First-principles data

We ran CCSD(T)//ωB97X-D3(BJ) on the gas-phase ion-pair formation e⁻ + PMe2(tBu) → PMe(tBu)⁺ + CH3⁻ + e⁻ (remark: not checked against measurements) and found that its thermochemical onset at 0 K is 10.43 eV.
We ran r2SCAN-D4//ωB97X-D3(BJ) on the gas-phase ion-pair formation e⁻ + Mg(OH)(dmap) → Mg(OH)⁻ + dmap⁺ (rearranged) + e⁻ (dmap: 1-dimethylamino-2-propoxo) (remark: not checked against measurements) and found that its thermochemical onset at 0 K is 8.06 eV.
We ran B2GP-PLYP-D3(BJ)//ωB97X-D3(BJ) on the gas-phase dissociative ionization e⁻ + YH(NEtMe)2 → YH(NEtMe) + NEtMe⁺ (rearranged) + 2 e⁻ (remark: not checked against measurements) and found that its thermochemical onset at 0 K is 8.90 eV.
We ran CCSD(T)//ωB97X-D3(BJ) on the gas-phase dissociative electron attachment e⁻ + Si(CH2tBu)F3 → Si(CH2tBu)F2 + F⁻ (remark: not checked against measurements) and found that its thermochemical onset at 0 K is 3.74 eV.
We ran CCSD(T)//ωB97X-D3(BJ) on the gas-phase dissociative electron attachment e⁻ + Rh(Me-amd) → Rh + Me-amd⁻ (Me-amd: N,N'-dimethylacetamidinato) (remark: not checked against measurements; a ground state's spin is unsure; spin-contaminated; an atom's spin-orbit lowering may be too small) and found that its thermochemical onset at 0 K is 1.28 eV.
When the gas-phase dissociative electron attachment e⁻ + CoCp(C2H4) → Co(C2H4) + Cp⁻ is calculated with CCSD(T)//ωB97X-D3(BJ) (remark: not checked against measurements; spin-contaminated; a ground state's spin is unsure), the thermochemical onset at 0 K is 2.50 eV.
When the gas-phase dissociative ionization e⁻ + SeMe(SMe) → SeMe + SMe⁺ (rearranged) + 2 e⁻ is calculated with ωB97M-V//ωB97X-D3(BJ) (remark: not checked against measurements), the thermochemical onset at 0 K is 10.19 eV.
We ran PBE0-D3(BJ)//ωB97X-D3(BJ) on the gas-phase dissociative ionization e⁻ + CoCp(NCMe) → Co(NCMe) + Cp⁺ + 2 e⁻ (NCMe: acetonitrile) (remark: not checked against measurements; a ground state's spin is unsure) and found that its thermochemical onset at 0 K is 12.03 eV.
We ran CCSD(T)//ωB97X-D3(BJ) on the gas-phase dissociative electron attachment e⁻ + SbPhCl2 → SbCl2⁻ + Ph (remark: not checked against measurements; a ground state's spin is unsure) and found that its thermochemical onset at 0 K is 1.08 eV.
When the gas-phase ion-pair formation e⁻ + TaF4(NCO) → TaF3(NCO)⁺ + F⁻ + e⁻ is calculated with CCSD(T)//ωB97X-D3(BJ) (remark: not checked against measurements), the thermochemical onset at 0 K is 9.77 eV.
We ran r2SCAN-D4//ωB97X-D3(BJ) on the gas-phase dissociative ionization e⁻ + Ni(allyl)(hfac) → Ni(allyl)⁺ + hfac + 2 e⁻ (hfac: hexafluoroacetylacetonato) (remark: not checked against measurements) and found that its thermochemical onset at 0 K is 11.94 eV.
We ran CCSD(T)//ωB97X-D3(BJ) on the gas-phase dissociative electron attachment e⁻ + PGMEA → CH3OCH2CH(O)CH3⁻ + CH3CO (parent molecule: 1-methoxy-2-propyl acetate) (remark: not checked against measurements) and found that its thermochemical onset at 0 K is 2.27 eV.